Computed values

PBEsol ΔSCF on r2SCAN+rVV10 geometries predicts that a C atom (bonded to H and 2 C; one of 2 alike) of intact adsorbed pyrrole on hydroxyl-covered monoclinic ZrO$_{2}$($\bar{1}$11) with a bridging OH density of 4.5 × 10¹⁴ cm⁻² (areal coverage of 0.75 per square nanometer) (remark: its lab check passed, but had no case like this) has a C 1s binding energy (referenced to the vacuum level of the adsorbate-free surface, calibrated to one measured line) of 289.17 eV.

r2SCAN ΔSCF on r2SCAN+rVV10 geometries gives a C atom (bonded to H and 2 C, and to Si of the surface) of intact adsorbed RuCp2 on clean (010) face of orthorhombic NiSi (Pnma, shortest axis b) (areal coverage of 0.89 per square nanometer) (remark: its lab check passed, but had no case like this; the thin slab distorts; the surface is metastable, as it has a lower form; partly dissociated, with a bond stretched by over 18%) a C 1s core-level binding energy (CLBE, Fermi-level reference, aligned to one measured peak) of 284.33 eV.

r2SCAN ΔSCF on r2SCAN+rVV10 geometries predicts that a C atom (bonded to 3 H and F) of intact adsorbed CH3F on amorphous HfO$_{2}$ with a surface OH density of 6.7 nm⁻² (areal coverage of 0.84 per square nanometer) (remark: its lab check passed, but had no case like this; one small patch, and a learned potential made the glass; less sure, as electrons probably drifted into a level that the hole pulls down) has a C 1s binding energy (referenced to the vacuum level of the adsorbate-free surface, calibrated to one measured line) of 292.47 eV.

r2SCAN ΔSCF on r2SCAN+rVV10 geometries gives a C atom (in C3H9Si; bonded to 3 H and Si; one of 3 alike) of reacted SiMe3Cl (split into C3H9Si (on O) and Cl (on La)) on hydroxyl-covered hexagonal La$_{2}$O$_{3}$(0001) bearing 10.0 OH groups per square nanometer (areal coverage of 0.83 per square nanometer) (remark: its lab check passed, but had no case like this; one of several forms of this termination; the surface is metastable, as it has a lower form; other products may be lower; a little less sure, as it converged slowly) a C 1s binding energy (referenced to the vacuum level of the adsorbate-free surface, calibrated to one measured line) of 287.84 eV.

r2SCAN ΔSCF on r2SCAN+rVV10 geometries predicts that a C atom (in CH2O; bonded to 2 H and O, and to Si of the surface) of reacted HCHO (inserted into a surface Si-Si bond) on Si(100)-(2×1) with one OH and one H coadsorbed on each dimer in a non-alternating arrangement along the row (areal coverage of 0.85 per square nanometer) (remark: the surface is metastable, as it has a lower form; other products may be lower) has a C 1s binding energy (referenced to the vacuum level of the adsorbate-free surface, calibrated to one measured line) of 290.18 eV.

RPBE ΔSCF on r2SCAN+rVV10 geometries predicts that a C atom (in CO; bonded to O, and to 3 Ta of the surface) of reacted CO2 (split into CO (on Ta) and O (on Ta)) on adsorbate-free Ta(110) (areal coverage of 0.81 per square nanometer) (remark: other products may be lower) has a C 1s core-level binding energy (CLBE, Fermi-level reference, aligned to one measured peak) of 283.91 eV.

RPBE ΔSCF on r2SCAN+rVV10 geometries predicts that a C atom (in C2H5; bonded to 2 H and C, and to Pt of the surface; one of 2 alike) of reacted AlEt3 (split into C2H5Al (on Pt) and 2 × C2H5 (on Pt)) on adsorbate-free Pt(111) (areal coverage of 0.94 per square nanometer) (remark: its lab check passed, but had no case like this; other products may be lower) has a C 1s core-level binding energy (CLBE, Fermi-level reference, aligned to one measured peak) of 283.31 eV.

PBEsol ΔSCF on r2SCAN+rVV10 geometries gives a C atom (in C2H3O; bonded to O and C, and to 3 Ta of the surface) of reacted acetic acid (split into C2H3O (on Ta), O (on Ta) and H (on Ta)) on bare θ-TaN(0001), ending in Ta (areal coverage of 1.12 per square nanometer) (remark: its lab check passed, but had no case like this; the surface is metastable, as it has a lower form; other products may be lower) a C 1s core-level binding energy (CLBE, Fermi-level reference, aligned to one measured peak) of 285.17 eV.

PBEsol ΔSCF on r2SCAN+rVV10 geometries predicts that a C atom (bonded to 2 H, N and C, and to W of the surface) of intact adsorbed Hf(NEtMe)4 on bare W(110) (coverage 0.67 per nm²) (remark: its lab check passed, but had no case like this) has a C 1s core-level binding energy (CLBE, Fermi-level reference, aligned to one measured peak) of 285.59 eV.

RPBE ΔSCF on r2SCAN+rVV10 geometries gives a C atom (bonded to O and Co) of intact adsorbed Co(CO)3(NO) on adsorbate-free Mo(110) (areal coverage of 0.89 per square nanometer) (remark: its lab check passed, but had no case like this) a C 1s core-level binding energy (CLBE, Fermi-level reference, aligned to one measured peak) of 285.69 eV.

PBEsol ΔSCF on r2SCAN+rVV10 geometries predicts that a C atom (in C2H5S; bonded to 3 H and C) of reacted EtSH (split into C3H8S (with CH3 from the slab, with no bond to the surface) and H (on O)) on α-cristobalite SiO2(101) with 4.9 OCH3 per nm² (coverage 0.61 per nm²) (remark: its lab check passed, but had no case like this; other products may be lower) has a C 1s binding energy (referenced to the vacuum level of the adsorbate-free surface, calibrated to one measured line) of 289.87 eV.

HSE06 ΔSCF on r2SCAN+rVV10 geometries predicts that a C atom (in C6H17HfN2O; bonded to 3 H and N; C-N 1.45 Å) of the adsorbed product of the step O-Hf(NEtMe)3* + H2O → O-Hf(NEtMe)2(OH)* + HNEtMe (earlier: Hf(NEtMe)4 binds at O-H and loses NEtMe as HNEtMe) on amorphous InGaZnO4 with 6.9 OH per nm² (coverage 0.86 per nm²) (remark: its lab check passed, but had no case like this; one small patch, and a learned potential made the glass; the surface is metastable, as it has a lower form; the product may have lower forms) has a C 1s binding energy (referenced to the vacuum level of the adsorbate-free surface, calibrated to one measured line) of 289.81 eV.